crystal  symmetry  functional  result
PbTiSr2O6  P4/mmm, tetragonal  revPBE  calculated band gap 0.27 eV
B3AlN2P2  P3m1, trigonal  MACE-MPA-0 (machine-learned potential)  formation energy -0.50 eV per atom